DFT results

r2SCAN with HSE06 band edges run on Sr₂InTaO₆ (I4/m, No. 87), Sr vacancy, Δμ at the growth limit of lowest defect ΔHf (remark: The perfect crystal gains by a distortion that a defect or a carrier set off in another calculation, so it is probably unstable at 0 K, and these numbers are for the undistorted form) finished: formation energy with Fermi level at valence band top (charge +3) = 1.26 eV, formation energy with Fermi level at valence band top (charge +2) = 2.02 eV, formation energy with Fermi level at valence band top (charge +1) = 3.08 eV, formation energy with Fermi level at valence band top (charge 0) = 4.31 eV, formation energy with Fermi level at valence band top (charge -1) = 4.66 eV, formation energy with Fermi level at valence band top (charge -2) = 5.93 eV
HSE06 run on (101) Ti₂Pt₂GaBi surface (I-42d, No. 122), outermost layer a half layer of Pt, subsurface TiBi, from the bulk band edges finished: ionization potential = 4.57 eV